Computed values

We ran r2SCAN, harmonic on defect chalcopyrite HgGa2S4 in I-4 (element: Hg) and found that its one-dimensional root-mean-square displacement of mercury at 298 K from r2SCAN is 0.141 Å.